| Crystal | System | Theory | Remark | Result |
|---|---|---|---|---|
| otherwise H-capped (0001) surface of the 4H polytype of SiC | reaction CH3* + H* → CH2* + H2(g) (elimination from an adsorbed fragment; the group's H leaves with the other site's H, and its C atom bonds to that site) at two neighbouring top atoms (Si-CH3 and Si-H), slab area 0.98 nm² per cell | HSE06-D3(BJ)//r²SCAN+rVV10 | not checked against measurements | Ea 3.87 eV; E(TS) − E(adsorbed products) 1.17 eV |
| amorphous Ta2O5 with 4.7 OH/nm² | reaction [C6H5N]H* + Ru(EtCp)2 → [C6H5N]Ru(EtCp)* + EtCpH (Ru(EtCp)2 = bis(ethylcyclopentadienyl)ruthenium) at a full inhibitor layer of aniline (bound by aniline + OH* → C6H6N* + H2O; 3.9 per nm²), less one molecule per cell,, simulation cell cross-section 1.27 nm² | r²SCAN+rVV10 | not checked against measurements; crowded by its periodic images; one patch of a glass that a learned potential made; the slab has a lower form | activation energy Ea referenced to the adsorbed state 2.71 eV |
| Si0.5Ge0.5(001)-(2×1):H, with the reaction site excluded from the H coverage | reaction SiHCl3(g) → SiHCl2* + Cl* (dissociative adsorption) at the two atoms of one dimer (bare Si and bare Si), periodic surface cell, 2.46 nm² | rev-vdW-DF2//r²SCAN+rVV10 | r2SCAN+rVV10 missed its lab check on barriers; one random arrangement of the alloy | Ea (relative to the adsorbed state) 0.28 eV; TS energy vs. separated reactants -0.12 eV; energy barrier of the reverse step 2.10 eV; overall energy barrier (largest rise from any state to a later one) 0.28 eV |
| pristine Cu(111) | reaction triazole → C2H2N3* + H* (by C-H scission; triazole = 1,2,4-triazole), simulation cell cross-section 0.88 nm² | optB88-vdW//r²SCAN+rVV10 | r2SCAN+rVV10 missed its lab check on barriers | activation energy Ea referenced to the adsorbed state 1.31 eV; apparent activation energy relative to the separated reactants 0.50 eV |
| Cl-covered Si(001)-2×1, strained by −1.5% in its plane | reaction H2(g) + Cl* → H* + HCl(g) (exchange with a surface group; the two bonds swap partners) at a surface Si atom, periodic surface cell, 2.29 nm² | ωB97M-V//r²SCAN+rVV10 | not checked against measurements | Ea (relative to the adsorbed state) 2.16 eV; TS energy vs. separated reactants 2.12 eV; reverse activation barrier measured from the adsorbed final state 1.55 eV |
| α-cristobalite SiO2(101) terminated by 4.9 non-geminal single silanol groups per nm² | reaction O-H* + B2H6 → O-B2H5* + H2 (first ligand exchange), periodic surface cell, 1.63 nm² | RPBE//r²SCAN+rVV10 | r2SCAN+rVV10 missed its lab check on barriers; a lower path may exist; other bonds change too | Ea (relative to the adsorbed state) 0.98 eV; TS energy vs. separated reactants 1.10 eV; reverse activation barrier measured from the adsorbed final state 0.67 eV; overall energy barrier including desorption (largest rise from any state to a later one) 1.10 eV |
| pristine Pt(111) | reaction RuO4 → RuO3* + O*, simulation cell cross-section 1.07 nm² | rev-vdW-DF2//r²SCAN+rVV10 | r2SCAN+rVV10 missed its lab check on barriers; a structure isn't fully relaxed; its electronic state is in doubt | activation energy Ea referenced to the adsorbed state 0.64 eV; apparent activation energy relative to the separated reactants -1.13 eV |
| amorphous Al2O3 with 7.2 OH/nm² | reaction PH3 → PH2* + H* (with the H going to the surface's O), simulation cell cross-section 1.11 nm² | r²SCAN+rVV10 | this method missed its lab check on barriers; includes a surface proton's move; one patch of a glass that a learned potential made; other bonds change too; the slab has a lower form | activation energy Ea referenced to the adsorbed state 1.32 eV |
| amorphous HfO2 with 6.7 OH/nm² | reaction HfI4 → HfI3* + I*, simulation cell cross-section 1.19 nm² | optB88-vdW//r²SCAN+rVV10 | r2SCAN+rVV10 missed its lab check on barriers; one patch of a glass that a learned potential made | activation energy Ea referenced to the adsorbed state 0.66 eV; apparent activation energy relative to the separated reactants -1.99 eV |
| Mo(110) with 0.9 F/nm² on the terrace | etch step *MoF4 + *F → MoF5(g) (the Mo is an adatom, and takes F from the terrace), 1.12 nm^2 surface supercell | r²SCAN+rVV10 | not checked against measurements | Ea 1.02 eV; reverse reaction barrier with the products still adsorbed 0.05 eV |
| (111) surface of germanium with every outermost atom terminated by a single hydrogen atom | etch step (*Ge)2GeF2 + HF(g) → (*Ge)GeF3 + *GeH (HF breaking the Ge-Ge back bond; once the site has reacted with 1 HF), supercell cross-section 1.25 nm² | RPBE//r²SCAN+rVV10 | r2SCAN+rVV10 missed its lab check on barriers | forward barrier from the adsorbed state 1.75 eV; ETS (relative to separated reactants) 1.58 eV; Ea (reverse) 1.32 eV |
| hydroxylated (-111) surface of monoclinic ZrO2, bearing 4.5 bridging OH groups per square nanometre | reaction O-H* + (O)2Zr(C5H5)(NMe2)* → (O)3Zr(C5H5)* + HNMe2 (later ligand exchange; following O-H* + ZrCp(NMe2)3 → O-Zr(C5H5)(NMe2)2* + HNMe2 and then O-H* + O-Zr(C5H5)(NMe2)2* → (O)2Zr(C5H5)(NMe2)* + HNMe2; the grafted Zr is bonded to three O of the surface), periodic surface cell, 1.33 nm² | r²SCAN+rVV10 | this method missed its lab check on barriers | Ea 1.09 eV; reverse activation barrier measured from the adsorbed final state 0.70 eV; overall energy barrier including desorption (largest rise from any state to a later one) 1.47 eV |
| amorphous WO3 slab with a surface OH density of 4.1 per nm², modeling the native oxide on tungsten | reaction RuCpEt(CO)2 → Ru(C5H5)Et(CO)* + CO (RuCpEt(CO)2 = dicarbonyl(cyclopentadienyl)(ethyl)ruthenium), simulation cell cross-section 1.46 nm² | optB88-vdW//r²SCAN+rVV10 | r2SCAN+rVV10 missed its lab check on barriers; may be too low, as electrons probably enter the slab's coarsely sampled conduction band; one patch of a glass that a learned potential made | activation energy Ea referenced to the adsorbed state 1.91 eV; apparent activation energy relative to the separated reactants 0.98 eV |
| a-SiN:H with 20 at.% H (Si44N62H26 model) | reaction Si-H + NH3 → Si-NH2 + H2 of one molecule with one Si-H bond, averaged over 3 representative bonds | r²SCAN+rVV10 | barely checked against measurements; the glass is a bond-switching model; probably about 0.2 eV too low, to judge by coupled cluster on molecules | ETS − E(lowest state of the molecule beside the bond) 2.21 eV |
| hydroxylated wurtzite ZnO(0001) surface with a bridging OH density of 5.6 nm⁻² | reaction O-H* + SnMe4 → O-SnMe3* + CH4 (first ligand exchange), periodic surface cell, 1.08 nm² | rev-vdW-DF2//r²SCAN+rVV10 | r2SCAN+rVV10 missed its lab check on barriers; the polar slab has an unscreened field | Ea (relative to the adsorbed state) 0.72 eV; TS energy vs. separated reactants 0.35 eV; reverse activation barrier measured from the adsorbed final state 1.29 eV; overall energy barrier including desorption (largest rise from any state to a later one) 0.72 eV |
| β-Si3N4(0001) terminated with 6.0 NH2 and 6.0 NH groups per nm² | reaction N-TaCl4* + NH3 → N-TaCl3(NH2)* + HCl (co-reactant's ligand exchange; following N-H* + TaCl5 → N-TaCl4* + HCl; the grafted Ta is bonded to one N of the surface; one surface proton has also moved), periodic surface cell, 1.50 nm² | HSE06-D3(BJ)//r²SCAN+rVV10 | r2SCAN+rVV10 missed its lab check on barriers; the saddle may be that of another motion | Ea (relative to the adsorbed state) 1.13 eV; TS energy vs. separated reactants 0.27 eV; ΔE‡_rev (referenced to an intermediate) 0.46 eV |